Computed values

Sc<sub>2</sub>YAlO<sub>6</sub> in Cm, no. 8, neutral Vac<sub>Sc</sub> (site 1 of 2), 30-atom cell, μ<sub>i</sub> = μ<sub>i</sub>(pure element) by MACE-MPA-0+D3(BJ) (machine-learned potential) -> ΔE<sub>f</sub> 10.31 eV
theta-aluminum(III) oxide, neutral O<sub>i</sub>, O-rich limit, 60-atom supercell by PBE -> ΔE<sub>f</sub> 2.39 eV
TaNbP<sub>2</sub> in Imm2, no. 44, neutral Vac<sub>P</sub> (next to 4 Nb and 2 Ta), 36-atom cell, μ<sub>i</sub> = μ<sub>i</sub>(pure element) by PET-OMat-S+D3(BJ) (machine-learned potential) -> ΔE<sub>f</sub> 4.60 eV
SrZn<sub>13</sub> in Fm-3c, no. 226, neutral Sr<sub>i</sub>, Zn-rich limit, 28-atom supercell by PBEsol -> ΔE<sub>f</sub> 7.25 eV